First-principles data

Task: estimate the DFT (PBEsol) result for MgAg$_2$ (Cmcm) (P = 8 GPa).
Answer: lattice parameter along the a axis 8.581 Å, unit-cell edge length b 4.806 Å, lattice parameter c 4.645 Å, density 8.323 g cm⁻³, avg. NN distance r$_{NN}$ 2.752 Å and shortest Mg–X distance (X in the first shell) 2.752 Å

Task: estimate the r2SCAN meta-GGA result for MgPd$_6$Au (P4/mmm).
Answer: ΔH$_f$ -0.28 eV/atom

Task: estimate the PET-OMAD-S (machine-learned potential) result for TaWC2 (Pmm2) (+1% biaxial strain in the (001) plane).
Answer: volume 10.9 Å³/atom

Task: estimate the rigid-ion Morse (force field) result for Ti$_3$GeO$_8$ (Cmmm) (under biaxial strain of +2.4% in the (010) plane).
Answer: volume 10.6 Å³/atom

Q: What does r2SCAN meta-GGA give for ordered Ti$_{0.5}$Zr$_{0.5}$Ge (Cmmm) (P = 5 GPa)?
A: The N(E) within ~0.2 eV of E$_F$ is 0.399 states/eV per atom.

Q: What does r2SCAN meta-GGA give for ordered W$_{0.375}$Mo$_{0.625}$ (C2)?
A: The volume is 15.8 Å³/atom.

Task: estimate the r2SCAN meta-GGA result for Ag$_3$Cu$_3$Sn$_2$ (P$\bar{6}$m2).
Answer: volume 16.6 Å³/atom

Q: What does DFT (PBEsol) give for YMo$_4$N$_5$ (P4/mmm) (-3% [001] uniaxial strain)?
A: The average Poisson strain is 1.193 %.